Computed values

Ta2ReRu (space group Fm-3m, #225) | GGA-PBE | density: 16.64 g/cm³ | energy above competing phases: -4 meV/atom | cohesive energy: 8.08 eV/atom | states at Fermi level: 0.67 per eV per atom
Cu2Pd3F10 (space group P2_1/c, #14) | r²SCAN | density: 5.45 g/cm³ | energy above competing phases: 19 meV/atom | cohesive energy: 3.49 eV/atom
(C2H4O2)2(Cl2) (space group P-1, #2) | r2SCAN+D4 | density: 1.55 g/cm³ | energy above competing phases: 197 meV/atom
FeSbO4 (space group Pmn2_1, #31) | r2SCAN+U | density: 5.91 g/cm³ [experiment: FeSbO4 (rutile, P42/mnm): density = 6 g/cm³ (powder)]
Tl3MnCl5 (space group P63/mcm) | r2SCAN+U | density: 5.70 g/cm³ | energy above competing phases: 43 meV/atom
Mn2SeI2 (space group I-4m2, #119) | r²SCAN | density: 4.32 g/cm³ | energy above competing phases: 15 meV/atom | cohesive energy: 3.16 eV/atom
NaYTe2 (space group R-3m) | GGA-PBE | density: 4.74 g/cm³ | energy above competing phases: -85 meV/atom | cohesive energy: 3.87 eV/atom
HgTaS2 (space group P-6m2, #187) | r2SCAN+rVV10 | density: 8.65 g/cm³ | energy above competing phases: 26 meV/atom | cohesive energy: 4.71 eV/atom | states at Fermi level: 0.57 per eV per atom
Ce2N2Se (space group P-3m1, #164) | r²SCAN | density: 6.88 g/cm³ | cohesive energy: 5.91 eV/atom
Cs2HgSe (space group Fm-3m, #225) | GGA-PBE | density: 5.39 g/cm³ | energy above competing phases: 45 meV/atom | cohesive energy: 1.84 eV/atom
MgTiS2 (space group R-3m, #166) | r²SCAN | density: 3.33 g/cm³ | cohesive energy: 4.59 eV/atom
CaAuIn (space group P-62m, #189) | r²SCAN | density: 8.20 g/cm³ | energy above competing phases: 12 meV/atom | cohesive energy: 3.39 eV/atom | states at Fermi level: 0.54 per eV per atom